Compound; Symmetry; Case; Method; Result
CuZn7Al7GeP8S8; R3m; -; r2SCANh; volume per atom 20 A^3/atom
Zn₂NCl; No. 33; (1 0 0) face; r²SCAN; surface energy σ 0.7 J/m²
W2Be3Si; P4332; -; r²SCAN; magnetic moment 0.0 μB/atom
ScCr5Te9; P6322; -; r2SCAN+rVV10; "density ρ 6.28 g/cm³; E_compound − E_competing phases 86 meV per atom; atomization energy per atom 3.57 eV per atom; electronic DOS g(E_F) 0.36 per eV per atom"